Q: What does harmonic transition-state theory on rev-vdW-DF2 give for CCC* → C2* + C* on Mo(111) (remark: this method missed its lab check on barriers)?
A: The log10 of the forward rate constant in s⁻¹ (200 °C) is 5.5, the log10 of the forward rate constant in s⁻¹ (300 °C) is 6.8, the log10 of the forward rate constant in s⁻¹ (400 °C) is 7.7 and the log10 of the backward rate constant in s⁻¹ (300 °C, per site at unit coverages) is -3.1.

Q: What does harmonic transition-state theory on rev-vdW-DF2 give for the CH₂C(C)C(CH₂)O* fragmentation step giving CH₂CO* + CH₂CC* on an Ru(101̄1) slab (remark: this method missed its lab check on barriers)?
A: The log10 of the forward rate constant in s⁻¹ (200 °C) is 6.5, the log10 of the forward rate constant in s⁻¹ (300 °C) is 7.8, the log10 of the forward rate constant in s⁻¹ (400 °C) is 8.7 and the log10 of the backward rate constant in s⁻¹ (300 °C, per site at unit coverages) is 5.4.

Q: What does harmonic transition-state theory on r2SCAN+rVV10//rev-vdW-DF2 give for RhCl(CO)* dissociation into RhCl* and CO* on O-precovered Rh(111) (7.9 O/nm²) (lateral cell area: 1.01 nm²) (remark: the same calculation in rev-vdW-DF2 missed its lab check on clean surfaces' barriers; the layer rearranges into a higher form than its reference, and a lower one may exist; the barrier may be too high, as the path starts above the reactants' lowest state; the search may have missed a lower arrangement of the layer; the slab's lower magnetic state isn't used)?
A: The log10 of the forward rate constant in s⁻¹ (200 °C) is 1.2, the log10 of the forward rate constant in s⁻¹ (300 °C) is 3.2, the log10 of the forward rate constant in s⁻¹ (400 °C) is 4.6 and the log10 of the backward rate constant in s⁻¹ (300 °C, per site at unit coverages) is 6.1.